Calculated properties

the reactant complex of the gas-phase ligand exchange SiH2(OCH3)2 + BH3 → SiH3OCH3 + BH2OCH3, singlet | ωB97X-D3(BJ) | B-O bond distance (bond that forms during the reaction) 1.64 Å | Mayer bond order of the B–O bond formed in the reaction 0.51
2H-WS2, hydrogen in an interstitial position next to chlorine at the sulfur position, 2H polytype, at the measured lattice, charge -1, Cs symmetry, local vibrational mode: the 5th highest of 5, mostly of atoms other than the defect's H, in a phonon gap | r2SCAN meta-GGA | fractional contribution to the mode kinetic energy from a Cl neighbour 2.06 Å away from the H of the defect 0.81 | fractional contribution to the mode kinetic energy from a W neighbour 1.80 Å away from the H of the defect 0.02 | fractional contribution to the mode kinetic energy from a W neighbour 1.81 Å away from the H of the defect 0.02
hydroxylated (-111) face of monoclinic-phase ZrO2 bearing 4.5 bridging OH groups per square nanometer, surface Zr atom (bonded to 6 O, and to Cl of the adsorbate; 1.2 Å below the adsorbate-free surface's top heavy atom) beside the adsorbed product of the step O-H* + TaCl5 → O-TaCl4* + HCl, adsorbed at a surface density of 0.75 × 10¹⁴ per cm² | r2SCAN ΔSCF on r2SCAN+rVV10 geometries (remark: its lab check passed, but had no case like this; the product may have lower forms; less sure for a transition metal in a compound) | Zr 3d5/2 BE shift from the substrate signal 0.32 eV | initial-state Zr 3d5/2 chemical shift referenced to the substrate signal 0.29 eV | final-state term of ΔEB(Zr 3d5/2) relative to the substrate peak 0.03 eV
Co (space group P63/mmc), unsupported 1.19-nm-thick nanosheet with (0001) faces, made, 6 layers of atoms, upper face decorated with ordered nitrogen adatoms (9.6 nm⁻²), J ∥ [11-20], T = 300 K | r2SCAN on rescaled PBEsol geometries (remark: not checked against measurements) | ballistic-limit G/W 12.1 G₀/nm | area-specific ballistic conductance G_bal/A 0.779 ×10¹⁵ S/m² | (G_bal/A)/(G_bal/A)_bulk 0.734 | ratio of electrical conductivity to that of the bulk for a common constant relaxation time 0.501 | majority-spin ballistic conductance fraction G_maj/(G_maj + G_min) 49 %
HfO2/Si(001) interface, O atom (bonded to 2 Si at 1.62 to 1.70 Å with an angle of 133°; 1.6 Å from the defect's centre; 0.1 Å into the Si from the interface) at a Si dangling bond (backed by two Si and one O) (charge +1; 0.9 Å into the Si from the interface) in a stack | HSE06 ΔSCF (remark: atoms' shifts narrowly missed their lab check; one small model of the interface; includes this model's interface dipole) | ΔBE(O 1s) vs. the interior mean of defect-free amorphous HfO2 1.66 eV
α-quartz SiO2(10-10) with a vicinal silanol density of 7.6 nm⁻², etch step (*O)2Si(OH)2 + H2O(g) + H2O(g) → (*O)Si(OH)3 + *OH + H2O(g) (H2O breaking the Si-O back bond, with a second H2O as the proton's relay; once the site has reacted with 1 H2O), supercell cross-section 1.31 nm² | transition-state theory on HSE06-D3(BJ)//r2SCAN+rVV10 (remark: r2SCAN+rVV10 missed its lab check on barriers; a higher saddle may lie on the way) | base-10 logarithm of the first-order rate constant in s⁻¹ for reaction of the adsorbed reactant at 25 °C -18.7 | base-10 logarithm of the first-order rate constant in s⁻¹ for reaction of the adsorbed reactant at 250 °C -6.0 | base-10 logarithm of the first-order rate constant in s⁻¹ for reaction of the adsorbed reactant at 600 °C 0.7
AlAs (space group F-43m), uniaxial strain εzz, z ⊥ (100), εxx = εyy = εxy = 0 | r2SCAN meta-GGA | true stress in tension at 1.2% strain 1.39 GPa | true stress in tension at 3% strain 3.42 GPa | true stress in tension at 6% strain 6.65 GPa | true stress in tension at 9% strain 9.68 GPa | true stress in tension at 12% strain 12.5 GPa | true stress in tension at 15% strain 15.0 GPa
CdMg3Te4 (space group P-43m), bismuth at the tellurium position, ordered alloy | r2SCAN+rVV10 | Bader charge of the Bi atom in charge state +3 -0.07 e | Bader charge of the Bi atom in charge state +2 -0.53 e | Bader charge of the Bi atom in charge state +1 -0.81 e | Bader charge of the Bi atom in charge state 0 -1.16 e | Bader charge of the Bi atom in charge state -1 -1.63 e
NbCl5 adsorbed on Si-terminated NbSi2(10-12) precovered with 6.5 CH3 per nm², 1.53 nm² cell | rev-vdW-DF2 (remark: the surface itself rearranges; includes a transfer of charge that depends on the cell, and is probably overstated; may include a further rebuilding of the surface) | longest intra-adsorbate Nb-Cl bond length 2.37 Å
ferroelectric o-phase (Pca21) Hf0.5Zr0.5O2 (001) layer between two grounded W (110) contacts, 8 cation planes thick, ordered alloy, bcc W strained to fit the film, abrupt single-domain model, polarization counted from cubic fluorite, with Nb in place of the metal of the electrode's first plane at its top interface, at the bottom electrode | TASK on r2SCAN+rVV10 geometries (remark: the same calculation in r2SCAN+rVV10 missed its lab check; includes any change in the interface's bonding) | change in electron Schottky barrier height on polarization reversal (P away from minus toward the electrode) -0.63 eV
amorphous In-Ga-Zn-O (In:Ga:Zn = 2:1:1), O atom (neighbours Zn at 1.91 Å (which has 4 O), Zn at 1.98 Å (4 O), In at 2.20 Å (5 O), In at 2.39 Å (6 O); 2.67 Å from the defect) at an O vacancy (charge +2; the missing O was bonded to 3 In and 1 Zn; nearest metals In at 2.2 Å, In at 2.6 Å, Zn at 2.7 Å, In at 2.7 Å and In at 3.3 Å) | r2SCAN with half a core hole (remark: such values missed their lab check; a learned potential made the glass; includes a lasting rearrangement of the glass) | chemical shift of the O K absorption edge onset vs. the same atom with the defect absent 0.00 eV | centre-of-gravity shift of the O K-edge absorption spectrum with respect to the same atom in the defect-free cell -0.32 eV
gaseous Rh(acac)(cod), name: (acetylacetonato)(1,5-cyclooctadiene)rhodium | binary-encounter-Bethe (BEB) theory on G0W0 levels//ωB97X-D3(BJ) (remark: not checked against measurements) | peak total electron-impact ionisation cross-section 46.3 Å² | E(σ_max) for electron-impact ionization 74 eV
reaction AlH(iPr-amd)* → Al(iPr-amd)* + H* on Al-terminated Ni2Al3(10-11), iPr-amd: N,N'-diisopropylacetamidinate | harmonic transition-state theory on rev-vdW-DF2 (remark: this method missed its lab check on barriers) | log10 of the forward rate coefficient in s⁻¹ at 200 °C 7.1 | log10 of the forward rate coefficient in s⁻¹ at 300 °C 8.7 | log10 of the forward rate coefficient in s⁻¹ at 400 °C 9.9 | log10 of the reverse rate constant in s⁻¹ at 300 °C, per site at unit coverages 11.0
tetragonal TiPbO3 (space group P4mm), palladium at the lead position, atoms exchanged with reservoirs of the pure elements | rev-vdW-DF2 with HSE06 band edges (remark: not checked against measurements) | ΔHf (EF = E_VBM + Eg/2) 2.57 eV | favoured charge state with the Fermi energy at the middle of the band gap 0.00 e
amorphous In-Ga-Zn-O (In:Ga:Zn = 1:2:1), O atom (bonded to 2 In, 1 Ga and 1 Zn; 2.97 Å from the defect) at interstitial H (charge -1; as a hydroxyl; nearest metals Ga at 2.5 Å, In at 2.7 Å, In at 3.0 Å, Ga at 3.1 Å and Zn at 3.1 Å) | HSE06 on r2SCAN geometries (remark: such values missed their lab check; a learned potential made the glass; it may ionize in a larger cell; metals trap two of the electrons, and in HSE06 such forms are almost never as stable as charge +1) | nuclear quadrupole coupling constant C_Q of ¹⁷O 2.66 MHz
unsupported 8-cation-layer Hf0.5Zr0.5O2 (-101) slab cleaved from the monoclinic P21/c phase, interleaved Hf and Zr planes, top and bottom surfaces each with 5 H2O adsorbed per 35 Å² cell | r2SCAN+rVV10 (remark: not checked against measurements; some molecules are loosely bound and turn easily; sensitive to the arrangement of H; the k-mesh can miss a band edge) | EA (average of both surfaces) 1.65 eV
wurtzite AlN (space group P63mc), Hf on Al's site next to O on N's site, charge 0 | r2SCAN meta-GGA | mean Bader charge per atom for 2 Al atoms lying 2.2 Å from the defect center 2.40 e | QTAIM charge of a single Al atom 2.4 Å away from the defect centre 1.64 e | QTAIM charge of a single N atom 2.5 Å away from the defect centre -2.24 e | QTAIM charge of a single Al atom 2.6 Å away from the defect centre 2.42 e | mean Bader charge per atom for 2 N atoms lying 2.9 Å from the defect center -2.20 e | mean Bader charge per atom for 4 N atoms lying 3.1 Å from the defect center -2.40 e
Al(CH3)3 adsorbed on Al-precovered Ru(10-15) with 5.9 Al atoms per nm², cell cross-section 1.35 nm^2 | RPBE//rev-vdW-DF2 (remark: the same calculation in rev-vdW-DF2 missed its lab check on clean surfaces; an adsorbed state may be short-lived; it may split as it lands; the clean surface was searched harder than the layer) | shift in adsorption energy vs. the clean surface (positive if weaker) 0.97 eV
amorphous In-Ga-Zn-O (In:Ga:Zn = 2:1:3), nearest metal to an H on metal at an O vacancy holding two H (charge 0) | LAK on r2SCAN geometries (remark: such values missed their lab check; a learned potential made the glass) | mean absolute ⁶⁷Zn NQCC (C_Q) across 6 sites where that atom is Zn 28.4 MHz | minimum absolute nuclear quadrupole coupling constant C_Q of zinc-67 among 6 sites where that atom is zinc 10.5 MHz | unsigned ⁶⁷Zn QCC (C_Q), max. over 6 Zn sites 58.6 MHz | 1σ width of the distribution of zinc-67 quadrupolar coupling (C_Q) magnitudes over 6 Zn sites 16.1 MHz
gaseous Pt(C2H5)(CH3)2I(CO)2 | ωB97X-D3(BJ) | electric dipole magnitude 4.45 D
the aqueous cleavage of the Si-Ge bond of SiH(GeH3)(OH)-GeH3 (a cluster model of SiGe) by acid hydrolysis with H3O⁺, 3 further explicit waters, etchant at 1 mol/L, direct path with no adduct | ωB97M-V/SMD//B3LYP-D4 (remark: this method missed its lab check; probably too high, as the hydronium must stay beside the bond) | ΔG of the reactant complex vs. separated reactants (25 °C) 28.8 kJ mol⁻¹ | free energy of TS1 with respect to the isolated reactants at 25 °C (Si–O bond forming, Si–Ge bond breaking, hydrogen transfer) 133.9 kJ mol⁻¹ | relative Gibbs energy ΔG of the intermediate (bond cleaved, incoming group bound to the central atom, 25 °C, separated reactants as zero) 119.0 kJ mol⁻¹ | Gibbs energy ΔG of the post-reactive complex relative to the reactants at infinite separation (25 °C) -38.6 kJ mol⁻¹
elementary step WOCl4* → WOCl3* + Cl* on tetragonal WSi2(112) (Si termination) with CH3 pre-adsorbed at 4.8 per nm², cell cross-section 1.24 nm^2 | optB88-vdW//rev-vdW-DF2 (remark: the same calculation in rev-vdW-DF2 missed its lab check on clean surfaces' barriers; includes a transfer of charge that depends on the cell, and is probably overstated; the surface itself rearranges; the layer rearranges into a higher form than its reference, and a lower one may exist; DFT didn't follow the whole path) | activation barrier relative to the adsorbed reactant 1.50 eV
hydrogen-terminated germanium (111) with one Ge-H bond per top-layer atom, etch step (*Ge)GeCl3 + HCl(g) → *GeH + GeCl4(g) (HCl breaking the last Ge-Ge back bond), supercell cross-section 1.25 nm² | transition-state theory on RPBE//r2SCAN+rVV10 (remark: r2SCAN+rVV10 missed its lab check on barriers) | log base 10 of the number of barrier crossings per second per open site from the gas at 25 °C and 1 Torr -36.3 | log base 10 of the number of barrier crossings per second per open site from the gas at 250 °C and 1 Torr -19.6 | log base 10 of the number of barrier crossings per second per open site from the gas at 600 °C and 1 Torr -10.5
HF-mediated Ge–Si bond scission in the SiGe model cluster Ge(SiH3)(OH)2-SiH3 in water, no additional explicit waters, 1 M etchant, direct pathway without adduct formation | LC-ωPBE-D3(BJ)/SMD//B3LYP-D4 (remark: this method missed its lab check; ωB97M-V's barriers for Ge and SiGe are far above those from measured etch rates) | Δ‡G at 25 °C (greatest increase from the reactants or any preceding local minimum) 182.5 kJ mol⁻¹ | log10 of the Eyring rate constant per bond (s⁻¹) at 25 °C and 1 M etchant -19.2
amorphous In-Ga-Zn oxide (In:Ga:Zn = 10:1:1), O atom (bonded to 4 In; 2.80 Å from the defect) at an O vacancy (charge 0; the missing O was bonded to 4 In; nearest metals In at 1.8 Å, In at 2.0 Å, In at 2.4 Å, In at 2.7 Å and In at 3.9 Å) | r2SCAN meta-GGA (remark: such values missed their lab check; a learned potential made the glass) | nuclear quadrupole coupling constant C_Q of ¹⁷O -2.36 MHz | EFG asymmetry parameter η 0.89
MoSSe bilayer sliding from AbA BcB to AbA CaC stacking, lower layer S-Mo-Se and upper layer Se-Mo-S from the bottom, in-plane lattice strained -4% along both axes, site letters run upward, cations lowercase and anions uppercase | r2SCAN+rVV10 (remark: not checked against measurements) | lattice const. (fixed to the 1L value at this strain) 3.106 Å | magnitude of the electrostatic potential step across a lone MoSSe layer on this lattice 0.776 V | change in the potential step ΔV = V(vacuum above) − V(vacuum below) 43.8 mV | switchable 2D polarisation (half the magnitude of the change in vertical dipole per unit area) 0.194 pC/m | binding energy per area between adjacent layers 22.29 meV/Å^2 | activation energy for interlayer sliding 10.81 meV per unit cell
beta-Si3N4 (space group P63/m), silicon-on-nitrogen antisite defect next to carbon at the nitrogen position, charge -1, spin 1/2, on the N site with 3 Si at a mean 1.73 Å and the N site with 3 Si at a mean 1.73 Å, about C1 symmetry, nucleus: Si with 3 N at 1.73 to 1.76 Å and 1 Si at 2.11 Å, with the most spin | HSE06 hybrid DFT (remark: this charge is never the stable one; the isotropic part lacks core polarization) | weakest principal silicon-29 hyperfine coupling -87.6 MHz | ²⁹Si principal hyperfine coupling constant (intermediate in magnitude) -92.4 MHz | ²⁹Si HF tensor principal value Aii (largest in magnitude) -127 MHz
(001) CuCl2, top Cu atom (originally bonded to 4 Cl) carrying 2 acnac (the surface has 2 Cl fewer; acnac = 4-iminopent-2-en-2-olate), 1.67 nm^2 surface supercell | r2SCAN+rVV10 (remark: a lower magnetic state may exist; a state is an ion pair, not a neutral adsorbed molecule; a state may be metastable; an electron also moves, which the equation doesn't show; its electronic state is in doubt) | Bader charge q of the copper atom 1.26 e | total Bader charge of the ligands -0.38 e | outward atomic displacement of Cu 4.10 Å | CN of Cu to the surface (remaining bonds, excluding ligands) 0
non-polar orthorhombic HfO2 (space group Pbcn) doped with 6.25 cat.% In and charge-balanced by oxygen vacancies on 1.56% of oxygen sites, on a (001) polar-phase template at -2% epitaxial strain, in its own energetically favored orientation, one Hf30In2O63 quasirandom configuration | r2SCAN+rVV10 | effective coordination number of In 5.4 | d_mean(In), bond length 2.127 Å | effective coordination number of Hf 5.7 | d_mean(Hf), bond length 2.072 Å | effective coordination number of O 2.9 | d_mean(O), bond length 2.076 Å
H interstitial close to the Ge(110)/GeO2 interface, 1.3 Å from interface 2 in a-GeO2, bonded to 1 O for q = +1 and to 1 O for q = -1 | HISS (remark: one site in one model; shallow levels aren't counted) | stable defect charge state q from VBM to CBM of Ge 1 e
Zr/Mo(100) (single adatom) | DFT (PBEsol) | shortest distance to an Mo atom at the most stable adsorption site 2.68 Å | perpendicular height over the clean surface's highest atom, in the most favorable site 1.58 Å | q_Bader at the most stable adsorption site 0.55 e | absolute value of the Hirshfeld-projected spin moment on the adatom, most stable site 0.00 μB
rutile (TiO2), zinc at the titanium position, charge -1, spin 1/2, about Cs symmetry, nucleus: Ti with 6 O at 1.85 to 2.09 Å, 2.09 Å from the atom with the most spin | HSE06 hybrid DFT (remark: this charge is never the stable one) | principal titanium-47 hyperfine parameter closest to zero 2.82 MHz | ⁴⁷Ti hyperfine matrix eigenvalue with the second-largest absolute value 3.25 MHz | largest-magnitude principal value of the ⁴⁷Ti hyperfine tensor 3.55 MHz | core correction A1c to the isotropic ⁴⁷Ti HFCC -1.20 MHz